Simulation summary

crystal	symmetry	case	functional	valence band maximum below the vacuum level [eV]	measured
SrI2	Pbca	(211) surface	r²SCAN	6.40	-
wurtzite CdTe	P63mc	(10-10) surface	r²SCAN+rVV10	5.54	CdTe (F-43m): ionisation energy 5.7 eV
C2SO4F4(100) surface	P2_1/c, No. 14	-	r²SCAN+rVV10	8.82	-
Cs2AuSn(110) surface	I-42m, No. 121	-	r²SCAN	2.46	-
Ga4SnSb2Se(102) surface	I-42m, No. 121	-	r²SCAN+rVV10	4.83	-
Ba4TiIr2O12	P63mc	(10-10) surface	r²SCAN	3.84	-
LiTlBr4(100) surface	I-4, No. 82	-	r²SCAN+rVV10	7.62	-
tellurium trioxide (TeO3)	R-3c, No. 167	(21-31) slab	r²SCAN	6.33	-
Sr3Sc2O6	Cmce	(111) surface	r²SCAN	4.65	-
triclinic tungsten trioxide(001) surface	P-1, No. 2	-	r²SCAN	8.11	-
Rb3LiGe2Si2(001) surface	Pnma, No. 62	-	r²SCAN	2.06	-
BSe2	Pnma	(001) surface	r²SCAN	5.54	-
BaGeIrO6	P-31c	(11-24) surface	r²SCAN	5.54	-
Na2WS4(100) surface	Fd-3m, No. 227	-	r²SCAN	6.33	-
cubic distrontium silicide(111) surface	Fm-3m, No. 225	-	r²SCAN	2.45	-
lanthanum yttrium oxide (LaYO3)	Ibca, No. 73	(111) slab	r²SCAN	5.06	-
Cs3SiTe3(110) surface	C2/m, No. 12	-	r²SCAN	3.24	-
Cs8MoAs14O4(10-3) surface	C2, No. 5	-	r²SCAN+rVV10	3.22	-
low-cristobalite aluminum phosphate(110) surface	-	-	r²SCAN	8.38	-
InCr2W2O3F9(01-18) surface	R32, No. 155	-	r²SCAN+U	5.25	-
K2Na7Sb3(0001) surface	P6_3/mmc, No. 194	-	r²SCAN	1.84	-
BeAl2SiN4(010) surface	Pc, No. 7	-	r²SCAN	5.75	-
Rb6As2TeSe3S4(010) surface	P-1, No. 2	-	r²SCAN	4.00	-
Cs2RbScF6	Fm-3m	(111) surface	r²SCAN	6.20	-